Calculations on Ge3Si6C (No. 8) with HISS yield a mean electron mass of 0.28 electron masses.
Calculations on Na2TaBiO6 (No. 146) with DFT (LDA) yield a mean electron mass of 0.49 electron masses.
With HLE17, we obtain for FeRuGa6 (Pmn21) a mean electron mass of 1.12 electron masses.
With DFT-PBEsol, we obtain for Zn2GeSiN4 (I-4) a mean electron mass of 0.25 electron masses.